Neutral chromium on the nickel site (site 2 of 3) in orthorhombic CrRh2Ni5 (No. 55) (32-atom simulation cell) was studied in DFT-PBEsol, where its electronic DOS in a window of about ±0.4 eV centered on the Fermi energy equals 1.428 states/eV per atom. Within rVV10, NaLiReI6 (P312) (remark: not the ground state; doubtful) is found to have an orientationally averaged effective hole mass (harmonic average) of 1.225 m₀. A (0001)-oriented surface of trigonal tin ditelluride (SnTe2) (No. 164) (slab thickness = 5.7 Å) was studied in DFT-PBEsol, where its valence band maximum below the vacuum level equals 5.4 eV. Substitutional gallium on the silicon site (site 6 of 6) in orthorhombic Si3C4 (No. 44) (x_Ga = 8.33%) was studied in DFT-r2SCAN, where its a equals 2.960 Å, its b-axis length equals 3.024 Å, its unit-cell parameter c equals 31.10 Å, its ⟨dNN⟩ (dopant site, 4-fold coordination) equals 1.962 Å and its volume change per atom equals 1.352 %. A two-dimensional (2D) nanosheet of monoclinic HfSSe (No. 11) (1-layer slab) was studied in r2SCAN+D3(BJ), where its valence band maximum below the vacuum level equals 6.1 eV. Within SevenNet-0 (machine-learned potential), the (110) CaIrO3-type magnesium metasilicate surface (slab thickness = 7.7 Å) is found to have a surface energy of 1.4 J/m². Within DFT-HSE06, In substituting for Ag (6-fold site) in Ca3Ag8 (Im-3m) (1 in 32) is found to have a substitution energy E_sub of -0.5 eV. Mg2AgGeTe4 (I-42m) was studied in DFT-PBEsol, where its electronic DOS in a window of about ±0.4 eV centered on the Fermi energy equals 0.300 states/eV per atom. Within AM05, substitutional platinum on the palladium site (next to 4 Pd and 8 V) in tetragonal V2Pd3 (No. 139) (on 1 of 15 sublattice sites) (remark: doubtful: it includes the strain energy of another functional's geometry) is found to have a substitution energy E_sub of -0.8 eV. orthorhombic VMoGe4 (No. 67) was studied in DFT (LDA), where its V/N equals 14 A^3/atom. Substitutional cobalt on the zinc site in chalcopyrite zinc germanium diphosphide (on 1 of 8 sublattice sites) was studied in r2SCAN+rVV10, where its net spin magnetization integrated over the cell equals 3 μB and its maximum atom-resolved spin moment equals 2.081 μB. NdAuSb2 (P4/nmm) was studied in BEEF-vdW, where its net magnetization equals 0.8 μB/atom. A neutral carbon vacancy (site 4 of 5) in trigonal NbWSi3C5 (No. 156) (40-atom simulation cell) was studied in DFT-r2SCAN, where its electronic DOS in a window of about ±0.4 eV centered on the Fermi energy equals 0.236 states/eV per atom. Within DFT-r2SCAN, substitutional titanium on the tantalum site (site 3 of 3) in rhombohedral Ta3WO6 (No. 146) (on 1 of 12 sublattice sites) is found to have a substitution energy E_sub of -2.5 eV. orthorhombic tin(II) oxide (SnO) (No. 19) was studied in MACE-MPA-0 (machine-learned potential), where its formation energy from the elements equals -1.4 eV/atom. Experiment gives SnO (P4/nmm) a formation enthalpy of -68.4 kcal/mol (single crystal, 298 K). Within r2SCAN+D3(BJ), a sheet of MoReS4 (Cm) (1 layer) is found to have a formation energy from the elements of -0.7 eV/atom. Cd substituting for Au (next to 3 Au) in La2Au3Cu (Pmm2) (1 in 12) was studied in DFT-PBEsol, where its electronic DOS in a window of about ±0.4 eV centered on the Fermi energy equals 0.698 states/eV per atom. Within N12, the (100) monoclinic Ta5Co surface (No. 12) (slab thickness = 14.4 Å) (remark: doubtful: it includes the strain energy of another functional's geometry) is found to have a surface energy of 3.2 J/m². Within DFT-r2SCAN, Mg substituting for Li in Rb2LiCdF6 (Fm-3m) (1 in 4) is found to have an electronic DOS in a window of about ±0.4 eV centered on the Fermi energy of 0.521 states/eV per atom. Within DFT-r2SCAN, monoclinic W5MoIr5Cu (No. 6) is found to have an a of 5.556 Å, a b-axis length of 4.436 Å and a unit-cell parameter c of 7.297 Å. the (110) tetragonal WMoPt4 surface (No. 123) (slab thickness = 5.8 Å) was studied in DFT-PBEsol, where its surface energy equals 2.9 J/m². Au substituting for Zn in MgZnSi2P4 (I-4) (1 in 5) was studied in r2SCAN+rVV10, where its net spin magnetization integrated over the cell equals 0.989 μB and its maximum atom-resolved spin moment equals 0.159 μB. Within DFT-PBEsol, monoclinic Ti6Si3N2 (No. 12) is found to have a formation energy from the elements of -1.0 eV/atom. Substitutional lead on the bismuth site in tetragonal La5Cu2Bi (No. 140) (on 1 of 4 sublattice sites) was studied in DFT-PBEsol, where its substitution energy E_sub equals 0.6 eV. The (010) surface of Sc2IrCoGa4 (Amm2) (6.1 Å film) was studied in DFT-PBEsol, where its surface energy equals 1.8 J/m². Within DFT-r2SCAN, orthorhombic FeAl5Cd (No. 40) is found to have a V/N of 16 A^3/atom. the (10-10) trigonal NiPtBi2 surface (No. 164) (slab thickness = 11.1 Å) was studied in DFT-r2SCAN, where its electron work function equals 4.2 eV. the (100) monoclinic MgZn5O6 surface (No. 12) (slab thickness = 6.4 Å) was studied in DFT (LDA), where its valence band maximum below the vacuum level equals 5.5 eV. Within DFT-r2SCAN, the (111) surface of Ti6Al2C (Fm-3m) (4.7 Å film) (remark: doubtful: it includes the strain energy of another functional's geometry) is found to have a surface energy of 1.9 J/m². Within DFT-HSE06, the (001) tetragonal sodium tetrahydridoborate surface (No. 137) (slab thickness = 11.6 Å) is found to have a theoretical band gap of 7.0 eV. Within r2SCAN+rVV10, rhombohedral Ba2IrNiZn6 (No. 166) is found to have a formation energy from the elements of -0.3 eV/atom. Within DFT-r2SCAN, a neutral cesium vacancy in tetragonal Cs2TiBr5I (No. 107) (relative to the pure elements, supercell of 36 atoms) is found to have a ΔEf of 5.0 eV.